MACE-MPA-0 (machine-learned potential) predicts that In4GaAl2Sb7 (R3m) has a minimum optical phonon frequency ω_min at the Γ point (imaginary modes negative) of 21.14 1/cm.

r2SCAN meta-GGA predicts that hcp Cu has a minimum optical phonon frequency ω_min at the Γ point (imaginary modes negative) of 109.0 1/cm.

PET-OMat-S (machine-learned potential) predicts that HfMoN2 (P-6m2) has a minimum optical phonon frequency ω_min at the Γ point (imaginary modes negative) of 83.01 1/cm.

PET-OMat-S (machine-learned potential) predicts that FeSi-type RuSi (P213) (at 4.5 GPa) has a minimum optical phonon frequency ω_min at the Γ point (imaginary modes negative) of 129.6 1/cm.

DFT (PBEsol) gives SrZrO3 (P4mm) a minimum optical phonon frequency ω_min at the Γ point (imaginary modes negative) of 64.20 1/cm.

DFT-LDA predicts that anatase O2Ti ((001) in-plane biaxial strain of +2%) has a minimum optical phonon frequency ω_min at the Γ point (imaginary modes negative) of 123.7 1/cm.

EAM (force field) predicts that AgCo2Cu (R3m) has a minimum optical phonon frequency ω_min at the Γ point (imaginary modes negative) of 59.92 1/cm.

Experimentally, KNbO3 (Amm2) has an electronic permittivity of 4.5 (single crystal, at 1060 nm, square of refractive index at 1.06 um) and a refractive index of 2.33 (at 633 nm). Experimentally, KNbO3 (orthorhombic, Amm2) has a size of the birefringence of 0.1789 (single crystal, at 532 nm). r2SCAN meta-GGA gives rhombohedral perovskite KNbO3 a minimum optical phonon frequency ω_min at the Γ point (imaginary modes negative) of 185.5 1/cm, a relative permittivity ε_r (electronic contribution, averaged over directions) of 4.873, a direction-averaged n(0) of 2.208 and a birefringence n_∥ − n_⊥ relative to the optic axis of -0.098.

DFT (PBEsol) gives C5Si4Sn (Cm) a minimum optical phonon frequency ω_min at the Γ point (imaginary modes negative) of 152.9 1/cm.

DFT (PBEsol) predicts that Ge3O8Si (Cmmm) has a minimum optical phonon frequency ω_min at the Γ point (imaginary modes negative) of 167.5 1/cm, a relative permittivity ε_r (electronic contribution, averaged over directions) of 4.130 and a direction-averaged n(0) of 2.032.

rVV10 predicts that MoSeTe (P-6m2) has a minimum optical phonon frequency ω_min at the Γ point (imaginary modes negative) of 23.45 1/cm.

PET-MAD-S 1.6 (machine-learned potential) gives In4P2NSb (Cm) a minimum optical phonon frequency ω_min at the Γ point (imaginary modes negative) of 48.11 1/cm.

Tersoff (force field) predicts that GeSi (P3m1) (-0.5% strain applied along the [1-100] axis) has a minimum optical phonon frequency ω_min at the Γ point (imaginary modes negative) of 81.45 1/cm.

PET-OMat-S (machine-learned potential) predicts that a sheet of BiSbI6 has a minimum optical phonon frequency ω_min at the Γ point (imaginary modes negative) of 26.54 1/cm.

DFT (PBE) predicts that a 2D slab of OPb (+0.5% in-plane biaxial strain) has a minimum optical phonon frequency ω_min at the Γ point (imaginary modes negative) of 79.28 1/cm.

PET-OMAD-S (machine-learned potential) gives CdCu2Se4Si (I-4) a minimum optical phonon frequency ω_min at the Γ point (imaginary modes negative) of 51.48 1/cm.

MACE-MPA-0 (machine-learned potential) gives B4C4CaHf (P4/m) a minimum optical phonon frequency ω_min at the Γ point (imaginary modes negative) of -46.86 1/cm.

PET-MAD-S 1.6 (machine-learned potential) predicts that Al2InN4Sc (P2/m) has a minimum optical phonon frequency ω_min at the Γ point (imaginary modes negative) of 175.6 1/cm.

MACE-MPA-0 (machine-learned potential) gives MgO3Si (C2/m) ((100) in-plane biaxial strain of -1.5%) a minimum optical phonon frequency ω_min at the Γ point (imaginary modes negative) of 131.3 1/cm.

PET-OMat-S (machine-learned potential) predicts that AlBNP (P3m1) has a minimum optical phonon frequency ω_min at the Γ point (imaginary modes negative) of 170.4 1/cm.

MACE-MPA-0+D3(BJ) (machine-learned potential) gives AsGaInP (Pmm2) (+1.5% (001) biaxial strain, out-of-plane dimension fixed) a minimum optical phonon frequency ω_min at the Γ point (imaginary modes negative) of 72.28 1/cm.

PBE+D3(BJ) predicts that HfS4Ti (P-3m1) has a minimum optical phonon frequency ω_min at the Γ point (imaginary modes negative) of 32.74 1/cm.

DFT (PBEsol) gives w-BN (P63mc) (applied [1-100]–[11-20] shear of +3.38%) a minimum optical phonon frequency ω_min at the Γ point (imaginary modes negative) of 465.9 1/cm.

DFT (PBEsol) predicts that Hg6S4SeTe (P3m1) has a minimum optical phonon frequency ω_min at the Γ point (imaginary modes negative) of 13.43 1/cm.